First-principles data

## the fourth intermediate in the aqueous cleavage of the Si-N bond of Si(NHSiH3)2F-NHSiH3 (a cluster model of silicon nitride) by F⁻, 3 further explicit waters, etchant at 1 mol/L, associative path; at this point: adduct
ωB97M-V/SMD//B3LYP-D4 results
Wiberg index of the scissile Si–N bond to the leaving group: 0.33
IAO-derived charge of the silicon center: 1.80 e
q$_{IAO}$(leaving N): -0.93 e
Si-O Wiberg bond order (new bond): 0.59

## the intermediate in the aqueous cleavage of the Si-N bond of SiH-NH at a corner of the cage Si4(NH)6, whose other corners bear H (a cluster model of silicon nitride) by HF2⁻, 3 further explicit waters, etchant at 1 mol/L, associative path; at this point: adduct
ωB97M-V/SMD//B3LYP-D4 results
Wiberg index of the scissile Si–N bond to the leaving group: 0.34
IAO-derived charge of the silicon center: 1.54 e
q$_{IAO}$(leaving N): -0.98 e
Si-F Wiberg bond order (new bond): 0.49

## intermediate for Si-N bond breaking in wet etching of SiCN by aqueous HF$_{2}$⁻ (cluster model Si(OH)$_{3}$-N(CH$_{3}$)$_{2}$), 3 further explicit waters, etchant at 1 mol/L, associative path; at this point: adduct
ωB97M-V/SMD//B3LYP-D4 results
Wiberg index of the scissile Si–N bond to the leaving group: 0.42
IAO-derived charge of the silicon center: 1.89 e
q$_{IAO}$(leaving N): -0.48 e
Si-F Wiberg bond order (new bond): 0.51

## fourth transition state in the aqueous cleavage of the Si-N bond of SiF3-NHSiH3 (a cluster model of silicon nitride) by H2F3⁻, 3 further explicit waters, etchant at 1 mol/L, associative path; at this point: H transfer
ωB97M-V/SMD//B3LYP-D4 results
Wiberg index of the scissile Si–N bond to the leaving group: 0.42
IAO-derived charge of the silicon center: 1.97 e
q$_{IAO}$(leaving N): -0.95 e

## the second transition state in the aqueous cleavage of the Si-N bond of Si(OH)2-NH in the ring Si(OH)2NH(SiH2NH)3 (a cluster model of silicon nitride) by water (helped by H3PO4), 3 further explicit waters, etchant at 1 mol/L, associative path; at this point: H transfer
ωB97M-V/SMD//B3LYP-D4 results
Wiberg index of the scissile Si–N bond to the leaving group: 0.40
IAO-derived charge of the silicon center: 1.81 e
q$_{IAO}$(leaving N): -0.94 e

## second transition state in the aqueous cleavage of the Si-N bond of Si(NH2)3-NHSiH3 (a cluster model of silicon nitride) by H3PO4 with H3O⁺, 3 further explicit waters, etchant at 1 mol/L, its parts already together, associative path; at this point: H transfer
ωB97M-V/SMD//B3LYP-D4 results
Wiberg index of the scissile Si–N bond to the leaving group: 0.84
IAO-derived charge of the silicon center: 1.77 e
q$_{IAO}$(leaving N): -1.17 e

## first intermediate in the aqueous cleavage of the Si-N bond of Si(NH2)3-NHCH3 (a cluster model of SiCN) by HF with H3O⁺, 3 further explicit waters, etchant at 1 mol/L, its parts already together, associative path; at this point: adduct
ωB97M-V/SMD//B3LYP-D4 results
Wiberg index of the scissile Si–N bond to the leaving group: 0.51
IAO-derived charge of the silicon center: 1.73 e
q$_{IAO}$(leaving N): -0.64 e
Si-O Wiberg bond order (new bond): 0.48

## first intermediate in the aqueous cleavage of the Si-N bond of Si(OH)2F-NHSiH3 (a cluster model of silicon nitride) by water, 3 further explicit waters, in pure water, associative path; at this point: adduct
ωB97M-V/SMD//B3LYP-D4 results
Wiberg index of the scissile Si–N bond to the leaving group: 0.76
IAO-derived charge of the silicon center: 1.88 e
q$_{IAO}$(leaving N): -1.20 e

## the second transition state in the aqueous cleavage of the Si-N bond of Si(NHSiH3)3-NH2 (a cluster model of silicon nitride) by water (helped by acetic acid), 3 further explicit waters, etchant at 1 mol/L, associative path; at this point: H transfer
ωB97M-V/SMD//B3LYP-D4 results
Wiberg index of the scissile Si–N bond to the leaving group: 0.39
IAO-derived charge of the silicon center: 1.71 e
q$_{IAO}$(leaving N): -0.76 e

## TS1 of Si-N scission by H$_{2}$SO$_{4}$(aq) (silicon nitride modeled as the cluster Si(OH)$_{3}$-N(SiH$_{3}$)$_{2}$), 3 further explicit waters, etchant at 1 mol/L, its parts already together, associative path; at this point: Si-O forms and H transfer
ωB97M-V/SMD//B3LYP-D4 results
Wiberg index of the scissile Si–N bond to the leaving group: 0.52
IAO-derived charge of the silicon center: 1.85 e
q$_{IAO}$(leaving N): -1.11 e
WBI of the forming Si–O bond: 0.24

## second intermediate in the aqueous cleavage of the Si-N bond of Si(OSiH3)2(NH2)-NHSiH3 (a cluster model of silicon oxynitride) by HF with H3O⁺, 3 further explicit waters, etchant at 1 mol/L, its parts already together, associative path; at this point: adduct
ωB97M-V/SMD//B3LYP-D4 results
Wiberg index of the scissile Si–N bond to the leaving group: 0.47
IAO-derived charge of the silicon center: 1.90 e
q$_{IAO}$(leaving N): -0.94 e
Si-F Wiberg bond order (new bond): 0.58

## third intermediate in the aqueous cleavage of the Si-N bond of Si(OH)3-NHSiH3 (a cluster model of silicon nitride) by F⁻, 3 further explicit waters, etchant at 1 mol/L, associative path; at this point: adduct
ωB97M-V/SMD//B3LYP-D4 results
Wiberg index of the scissile Si–N bond to the leaving group: 0.33
IAO-derived charge of the silicon center: 1.86 e
q$_{IAO}$(leaving N): -0.94 e
Si-F Wiberg bond order (new bond): 0.50

## third transition state in the aqueous cleavage of the Si-N bond of Si(NH2)3-NHSi(OH)3 (a cluster model of silicon nitride) by acid hydrolysis with H3O⁺, 3 further explicit waters, etchant at 1 mol/L, associative path; at this point: 2 H transfers
ωB97M-V/SMD//B3LYP-D4 results
Wiberg index of the scissile Si–N bond to the leaving group: 0.73
IAO-derived charge of the silicon center: 1.74 e
q$_{IAO}$(leaving N): -1.21 e

## first transition state in the aqueous cleavage of the Si-N bond of Si(OPO(OH)2)(OH)2-NHSiH3 (a cluster model of nitride in phosphoric acid) by HF with H3O⁺, 3 further explicit waters, etchant at 1 mol/L, its parts already together, associative path; at this point: Si-F forms and H transfer
ωB97M-V/SMD//B3LYP-D4 results
Wiberg index of the scissile Si–N bond to the leaving group: 0.54
IAO-derived charge of the silicon center: 1.91 e
q$_{IAO}$(leaving N): -0.95 e
WBI of the forming Si–F bond: 0.15

## the second transition state in the aqueous cleavage of the Si-N bond of Si(OH)F2-NHSiH3 (a cluster model of silicon nitride) by HF2⁻, 3 further explicit waters, etchant at 1 mol/L, associative path; at this point: H transfer
ωB97M-V/SMD//B3LYP-D4 results
Wiberg index of the scissile Si–N bond to the leaving group: 0.62
IAO-derived charge of the silicon center: 1.98 e
q$_{IAO}$(leaving N): -1.09 e

## the fourth transition state in the aqueous cleavage of the Si-N bond of Si(NH2)F2-NH2 (a cluster model of silicon nitride) by water (helped by H3PO4), 3 further explicit waters, etchant at 1 mol/L, associative path; at this point: H transfer
ωB97M-V/SMD//B3LYP-D4 results
Wiberg index of the scissile Si–N bond to the leaving group: 0.47
IAO-derived charge of the silicon center: 1.89 e
q$_{IAO}$(leaving N): -0.76 e

## second transition state in the aqueous cleavage of the Si-N bond of Si(OH)3-NH2 (a cluster model of silicon nitride) by F⁻, no further explicit waters, etchant at 1 mol/L, associative path; at this point: Si-N breaks
ωB97M-V/SMD//B3LYP-D4 results
Wiberg index of the scissile Si–N bond to the leaving group: 0.13
IAO-derived charge of the silicon center: 1.87 e
q$_{IAO}$(leaving N): -0.82 e

## the first transition state in the aqueous cleavage of the Si-N bond of SiCl(OH)2-NHSiH3 (a cluster model of nitride with leftover Cl) by H3PO4, 3 further explicit waters, etchant at 1 mol/L, associative path; at this point: Si-O forms
ωB97M-V/SMD//B3LYP-D4 results
Wiberg index of the scissile Si–N bond to the leaving group: 0.81
IAO-derived charge of the silicon center: 1.71 e
q$_{IAO}$(leaving N): -1.19 e
WBI of the forming Si–O bond: 0.17

## second intermediate in the aqueous cleavage of the Si-N bond of Si(NH2)3-N(CH3)SiH3 (a cluster model of SiCN) by water, 3 further explicit waters, in pure water, associative path; at this point: adduct
ωB97M-V/SMD//B3LYP-D4 results
Wiberg index of the scissile Si–N bond to the leaving group: 0.40
IAO-derived charge of the silicon center: 1.72 e
q$_{IAO}$(leaving N): -0.79 e
Si-O Wiberg bond order (new bond): 0.69

## the intermediate in the aqueous cleavage of the Si-N bond of Si(NHSiH3)3-NH2 (a cluster model of silicon nitride) by water (helped by F⁻), 3 further explicit waters, etchant at 1 mol/L, associative path; at this point: adduct
ωB97M-V/SMD//B3LYP-D4 results
Wiberg index of the scissile Si–N bond to the leaving group: 0.34
IAO-derived charge of the silicon center: 1.71 e
q$_{IAO}$(leaving N): -0.77 e
Si-O Wiberg bond order (new bond): 0.68

## the third transition state in the aqueous cleavage of the Si-N bond of SiF-NH at a corner of the cage Si4(NH)6, whose other corners bear H (a cluster model of silicon nitride) by water (helped by H3PO4), 3 further explicit waters, etchant at 1 mol/L, associative path; at this point: H transfer
ωB97M-V/SMD//B3LYP-D4 results
Wiberg index of the scissile Si–N bond to the leaving group: 0.63
IAO-derived charge of the silicon center: 1.81 e
q$_{IAO}$(leaving N): -1.10 e

## fourth transition state in the aqueous cleavage of the Si-N bond of Si(NH2)3-N(SiH3)2 (a cluster model of silicon nitride) by HF with H3O⁺, 3 further explicit waters, etchant at 1 mol/L, its parts already together, associative path; at this point: Si-F forms
ωB97M-V/SMD//B3LYP-D4 results
Wiberg index of the scissile Si–N bond to the leaving group: 0.76
IAO-derived charge of the silicon center: 1.75 e
q$_{IAO}$(leaving N): -1.33 e
WBI of the forming Si–F bond: 0.08

## first transition state in the aqueous cleavage of the Si-N bond of Si(OSiH3)2(OH)-NHSiH3 (a cluster model of silicon oxynitride) by water (helped by H3PO4), 3 further explicit waters, etchant at 1 mol/L, associative path; at this point: Si-O forms
ωB97M-V/SMD//B3LYP-D4 results
Wiberg index of the scissile Si–N bond to the leaving group: 0.51
IAO-derived charge of the silicon center: 1.88 e
q$_{IAO}$(leaving N): -0.95 e
WBI of the forming Si–O bond: 0.20

## second transition state in the aqueous cleavage of the Si-N bond of Si(OH)F2-NHSiH3 (a cluster model of silicon nitride) by F⁻, 3 further explicit waters, etchant at 1 mol/L, associative path; at this point: 2 H transfers
ωB97M-V/SMD//B3LYP-D4 results
Wiberg index of the scissile Si–N bond to the leaving group: 0.59
IAO-derived charge of the silicon center: 1.92 e
q$_{IAO}$(leaving N): -1.09 e